Simulation summary

OH-terminated α-quartz SiO2(0001) with 9.7 OH nm⁻² as geminal silanols, F atom (bonded to B; one of 3 alike) of intact adsorbed BF3, coverage 0.70 per nm² | r2SCAN ΔSCF on r2SCAN+rVV10 geometries (remark: its lab check passed, but had no case like this) | F 1s XPS peak position on a binding-energy scale zeroed at the adsorbate-free surface's vacuum level and calibrated with one measured line: 691.91 eV
amorphous Al2O3 surface at a coverage of 7.2 F atoms per nm², surface F atom (bonded to 2 Al; 0.1 Å above the adsorbate-free surface's top heavy atom) beside intact adsorbed TaCl5, coverage 0.90 per nm² | HSE06 ΔSCF on r2SCAN+rVV10 geometries (remark: its lab check passed, but had no case like this; one small patch, and a learned potential made the glass; the surface is metastable, as it has a lower form; a bond of the surface opens) | F 1s XPS peak position on a binding-energy scale zeroed at the adsorbate-free surface's vacuum level and calibrated with one measured line: 692.84 eV
hydroxylated monoclinic HfO2 (-111) facet with 2.3 terminal OH and 2.3 μ-OH groups per nm², F atom (bonded to C; one of 3 alike) of intact adsorbed CF3COOH, coverage 0.76 per nm² | r2SCAN ΔSCF on r2SCAN+rVV10 geometries (remark: its lab check passed, but had no case like this; at best metastable, as a reacted form is lower; a bond of the surface opens) | F 1s XPS peak position on a binding-energy scale zeroed at the adsorbate-free surface's vacuum level and calibrated with one measured line: 692.68 eV
Si(100)-2×1 surface saturated with H–Si–Si–OH dimers, all oriented the same way within a row, F atom (in C4F5; bonded to C; F-C 1.32 Å; one of 4 alike) of reacted hexafluorobutadiene (split into C4F5 (on Si) and F (on Si)), coverage 0.85 per nm² | HSE06 ΔSCF on r2SCAN+rVV10 geometries (remark: its lab check passed, but had no case like this; other products may be lower) | F 1s XPS peak position on a binding-energy scale zeroed at the adsorbate-free surface's vacuum level and calibrated with one measured line: 692.98 eV
0.25 ML O(hcp)/Ru(0001)-(2×2), F atom (bonded to 3 Ru of the surface) of reacted CF (split into CO (with O from the slab, on Ru) and F (on Ru)), coverage 0.99 per nm² | r2SCAN ΔSCF on r2SCAN+rVV10 geometries (remark: its lab check passed, but had no case like this; other products may be lower) | BE(F 1s) relative to the Fermi edge with single-line experimental calibration: 683.04 eV
clean Mo(110), F atom (in F3Si; bonded to Si) of reacted SiF4 (split into F3Si (on Mo) and F (on Mo)), coverage 0.89 per nm² | PBEsol ΔSCF on r2SCAN+rVV10 geometries (remark: its lab check passed, but had no case like this; other products may be lower) | BE(F 1s) relative to the Fermi edge with single-line experimental calibration: 685.87 eV
clean Si-Co-Si trilayer-terminated CoSi2(111), F atom (bonded to Si of the surface) of reacted WF6 (split into F5W (on Co and Si) and F (on Si)), coverage 0.91 per nm² | r2SCAN ΔSCF on r2SCAN+rVV10 geometries (remark: its lab check passed, but had no case like this; other products may be lower) | BE(F 1s) relative to the Fermi edge with single-line experimental calibration: 684.50 eV